At the r2SCAN level, an O atom (bonded to 1 In, 1 Ga and 2 Zn; 2.55 Å from the defect) at an O vacancy holding one H (charge -1; as H on metal; the missing O was bonded to 3 In and 1 Zn; nearest metals In at 1.9 Å, Zn at 2.2 Å, In at 2.3 Å, In at 2.5 Å and Ga at 3.2 Å) in amorphous In-Ga-Zn oxide (In:Ga:Zn = 4:1:1) (remark: not checked against measurements; a learned potential made the glass; it may ionize in a larger cell; metals trap two of the electrons, and in HSE06 such forms are almost never as stable as charge +1; without the cell's charged background, about 0.2 eV higher per unit of positive charge; with the core hole its sign may differ) shows an initial-state O 1s binding-energy shift (relative to its element's mean in the defect-free film) of -0.07 eV and an initial-state O 1s binding-energy shift (relative to the same atom without the defect) of 0.01 eV.